Calculated properties

According to PBEsol ΔSCF on r2SCAN+rVV10 geometries, a C atom (bonded to 3 H and Al; one of 3 alike) of intact adsorbed AlMe3 on anatase TiO2(001) hydroxylated to 4.7 terminal OH groups/nm² (coverage 0.78 per nm²) (remark: its lab check passed, but had no case like this; the real surface's full reconstruction is left out; at best metastable, as a reacted form is lower) has an EB(C 1s) (adsorbate-free surface E_vac = 0, calibrated to one experimental line) of 288.14 eV.
According to HSE06, W on the Ga site (W(Ga)) in GaAs (charge +1, spin 1, about Td symmetry, nucleus: Ga with 4 As at 2.45 to 2.46 Å, 8.01 Å from the atom with the most spin, mean of 12 alike) (remark: the isotropic part lacks core polarization) has a Fermi contact term for ⁶⁹Ga of 2.08 MHz and a b(⁶⁹Ga) (axial hf term, A∥ = a + 2b) of 0.13 MHz.
At the r2SCAN ΔSCF level, the H-Sc pair (H(i)–Sc(Hf)) in ordered Hf0.5Zr0.5O2 in Pc, monoclinic (polar orthorhombic phase, Hf and Zr in alternate (001) planes, charge 0, atom: O with 2 Zr at 2.11 to 2.25 Å, 1 Sc at 2.12 Å and 1 Hf at 2.18 Å, 2.1 Å from the defect) (remark: such values missed their lab check) shows an O 1s core-level shift relative to the same site in the perfect crystal of -0.21 eV, an O 1s BE shift referenced to the mean over O sites in the pristine host of 0.02 eV, an initial-state component of the oxygen 1s XPS chemical shift, referenced to the same crystallographic site in the defect-free host of -0.19 eV and a final-state term of the O 1s CLS (referenced to the equivalent site in the defect-free bulk) of -0.02 eV.
At the ωB97M-V//ωB97X-D3(BJ) level, the gas-phase protolysis Ti(NH2)Br3 + NH3 → Ti(NH2)2Br2 + HBr (remark: this method missed its lab check on activation energies; the saddle lies below the separated products) shows an enthalpy of the singlet transition state relative to the separated reactants at 298 K of 50.6 kJ/mol.
At the HSE06 ΔSCF level, an Al atom (bonded to 3 N at 1.85 to 1.86 Å; 2.0 Å from the defect's centre; 6.1 Å into the Al0.25Ga0.75N from the interface at the N face (000-1) of GaN) at an N vacancy (charge +1; 6.1 Å into the Al0.25Ga0.75N from the interface at the Ga face (0001) of GaN) in a stack of pseudomorphic Al0.25Ga0.75N on GaN(0001) (remark: atoms' shifts narrowly missed their lab check; one small model of the interface; the alloy is an ordered stand-in; the frozen core made Al's shifts 12% off in test molecules) shows an Al 2p binding energy minus its average over interior sites of the Al0.25Ga0.75N without the defect of 0.82 eV.
According to r2SCAN, an O atom (neighbours Ga at 1.81 Å (which has 3 O), Ga at 2.08 Å (5 O), In at 2.12 Å (5 O); 2.86 Å from the defect) at an O vacancy with one H 2.3 Å away (charge 0; as H on metal; the missing O was bonded to 2 In and 1 Ga; the metals nearest to the vacant site are Ga at 1.6 Å, In at 1.9 Å, In at 3.3 Å, In at 3.4 Å and Ga at 3.6 Å) in non-crystalline In–Ga–Zn oxide with [In]:[Ga]:[Zn] = 2:3:1 (remark: a learned potential made the glass; this form is never the stable one in HSE06) has a s-like net spin within the atom's PAW radius of 0.006 electrons and a p component of the local spin magnetization in the PAW sphere of 0.087 electrons.
According to r2SCAN+rVV10, the removal of one surface atom as NiO(g) on (010) face of orthorhombic NiSi (Pnma, b shortest), initially bare, with oxygen adsorbed at an areal density of 21.3 atoms nm⁻² (1.13 nm² cell) (remark: not checked against measurements; a rebuilt layer, which a real surface needn't reach; an upper bound; the starting surface has a lower form) has a removal energy at the easiest site found, with any ligands taken from the surface of 9.10 eV.
According to r2SCAN+rVV10, polar orthorhombic (Pca21) ZrO2 with Ba on 6.25% of the cation sites and Nb on 12.5% of the cation sites (stress-free, one quasi-random Zr26Nb4Ba2O64 cell) has an average Bader charge of Nb of 2.87 e, an average Bader charge of Zr of 2.68 e, an average Bader charge of Ba of 1.53 e and an average Bader charge of O of -1.32 e.